- pristine Mo(110), surface Mo atom (bonded to 10 Mo, and to C of the adsorbate; 0.1 Å above the adsorbate-free surface's top heavy atom; one of 2 alike) beside intact adsorbed C2H2, coverage = 0.89/nm2: PBEsol ΔSCF on r²SCAN+rVV10 geometries Mo 3d5/2 BE (vs. EF, one-point calibration to experiment) 227.76 eV, Mo 3d5/2 binding energy shift relative to the substrate peak -0.13 eV